First-principles data

| crystal | symmetry | system | method | γ_surf [J m⁻²] |
|---|---|---|---|---|
| Ca2GdO3 | Immm | (0 1 0) surface | r2SCAN+rVV10 | 0.85 |
| ZrTiMo | Imma | (1 1 2) surface | r²SCAN | 2.23 |
| cubic Laves phase ZrIr2 | - | (3 3 1) surface | r²SCAN | 2.16 |
| Tm2Ni12As7 | P-6 | (11-20) surface, no spin | r²SCAN | 1.33 |